Calculated properties

a shorted capacitor of wurtzite GaN (0001) between Au(111) electrodes, 8 cation planes thick, fcc Au strained to fit the film, abrupt single-domain model by PBEsol with a finer k-mesh on r2SCAN+rVV10 geometries (remark: the same calculation in r2SCAN+rVV10 missed its lab check; includes any change in the interface's bonding) -> change in electron Schottky barrier height on polarization reversal (P away from minus toward the electrode) 0.74 eV
all-amorphous HfO<sub>2</sub>-on-InGa<sub>3</sub>Zn<sub>2</sub>O<sub>8</sub> stack, In atom (bonded to 3 O at 2.04 to 2.13 Å and 1 N at 2.31 Å; bonded to the added N; 5.9 Å into the amorphous InGa3Zn2O8 from the interface) at an O vacancy with added N (charge +1; 6.7 Å into the amorphous InGa3Zn2O8 from the interface) in a stack by PBEsol ΔSCF on HSE06 geometries (remark: atoms' shifts narrowly missed their lab check; one small model of the interface; includes a wider rearrangement of the stack) -> In 3d BE shift (reference: mean peak position inside the amorphous InGa<sub>3</sub>Zn<sub>2</sub>O<sub>8</sub>, defect absent) 0.24 eV, initial-state contribution to the In 3d core-level shift relative to the mean line position inside defect-free amorphous InGa<sub>3</sub>Zn<sub>2</sub>O<sub>8</sub> 0.36 eV, ΔBE(In 3d), final-state component, w.r.t. avg. BE inside defect-free a-InGa<sub>3</sub>Zn<sub>2</sub>O<sub>8</sub> -0.12 eV